Computed values

formula  system  method  remark  result
amorphous oxide of In and Zn in the atomic ratio 2:1  Zn atom (bonded to 4 O; to 5 O without the defect; 2.68 Å from the defect) at an O vacancy holding one H (charge +1; as H on metal; the missing O was bonded to 3 In and 1 Zn; nearest metals In at 1.9 Å, In at 2.3 Å, In at 2.3 Å, Zn at 2.7 Å and In at 3.3 Å)  DFT-r2SCAN  such values missed their lab check; a learned potential made the glass  ⁶⁷Zn NQCC (C_Q) 30.1 MHz; EFG asymmetry parameter η 0.36
amorphous oxide of Ga and Zn in the atomic ratio 1:1  Zn atom (bonded to 5 O; to 4 O without the defect; 3.97 Å from the defect) at interstitial H (charge -1; as H on metal; nearest metals Zn at 1.6 Å, Zn at 1.7 Å, Ga at 3.2 Å, Ga at 3.2 Å and Ga at 3.5 Å)  LAK on r²SCAN geometries  such values missed their lab check; a learned potential made the glass; usually not the lowest form at this charge; includes a lasting rearrangement of the glass  ⁶⁷Zn NQCC (C_Q) -21.2 MHz